First-principles data

[r²SCAN+rVV10] a-Al2O3 (7.2 OH/nm²), MoCl5 adsorbed on a full inhibitor layer of butyl(dimethylamino)dimethylsilane (bound by SiMe2(nBu)(NMe2) + H* → SiC6H15* + C2H7N; 2.7 per nm²), 1.11 nm² cell (remark: not checked against measurements; one patch of a glass that a learned potential made; the slab has a lower form): adsorption energy for molecular (undissociated) adsorption, negative if favourable = -0.64 eV
[HSE06 on r²SCAN geometries] InGaZnO4 in the amorphous phase, In atom (bonded to 5 O; 2.59 Å from the defect) at an O vacancy holding two H (charge +2; as one H on metal and a hydroxyl; the missing O was bonded to 2 In and 1 Ga; nearest metals Ga at 1.8 Å, In at 2.1 Å, In at 3.0 Å, Ga at 3.7 Å and Ga at 3.7 Å) (remark: such values missed their lab check, which had only other elements; a learned potential made the glass): ¹¹⁵In NQCC (C_Q) = 262 MHz
[r2SCAN] orthorhombic titanium disilicide (#70), tin-on-titanium substitution (Sn_Ti), rich limits set by the pure elements or spontaneous vacancies, ignoring other compounds (remark: not checked against measurements): E_sol(Sn), Ti-rich, μ_Sn = E_bulk(Sn) = 4.85 eV, E_sol(Sn), Si-rich, μ_Sn = E_bulk(Sn) = 3.26 eV
[HSE06 ΔSCF on r²SCAN+rVV10 geometries] hydroxylated m-HfO2(-111) with terminal and bridging OH coverages of 2.3 and 2.3 nm⁻², C atom (in C9H24HfN3; bonded to 2 H, N and C; one of 3 alike) of the adsorbed product of the step O-H* + Hf(NEtMe)4 → O-Hf(NEtMe)3* + HNEtMe, coverage 0.76 per nm² (remark: its lab check passed, but had no case like this; the product may have lower forms): E_B(C 1s) (adsorbate-free surface E_vac = 0, calibrated to one experimental line) = 290.42 eV
[r2SCAN] NbAs (I41md), free-standing 0.69 nm thick (100) film, 4 atomic layers (remark: not checked against measurements): per-atom excess energy E_exc vs. bulk (0 K) = 0.733 eV per atom, excess energy per unit nominal surface area at 0 K = 2.30 J m-2
[RPBE//rev-vdW-DF2] HCOOH* → CHOH* + O* on Mo(110) already carrying 8.9 × 10¹⁴ Cl adatoms/cm², 1.12 nm² cell (remark: the layer rearranges into a higher form than its reference, and a lower one may exist): activation energy from the adsorbed reactant = 1.61 eV, E_a of the reverse step, with the products adsorbed apart as the reference = 0.79 eV
[HISS] an O vacancy near the interface of amorphous SiO2 on amorphous InGaZnO4 (model 2), 4.4 Å into the amorphous SiO2 from interface 1, at a site bonded to 2 Si (remark: one site in one model; a metastable level in HSE06; a nearby site is lower; a lower state of another sort isn't counted; not converged with the cell's size; the same calculation in HSE06 missed its lab check): trap energy E_T − E_V for the +2/+1 transition, with respect to the a-InGaZnO4 valence band = 2.85 eV
[HSE06] a Si vacancy with added H near the interface of SiO2 on the polar faces of 4H-SiC, 3.2 Å into the 4H-SiC from interface 1, the Si face, (0001), of 4H-SiC against SiO2 (remark: one site in one model; the defect moves or rebonds away from this site; this method missed its lab check): isotropic Si-29 hyperfine coupling constant of the atom with the largest spin density, charge state +2 = -15.5 MHz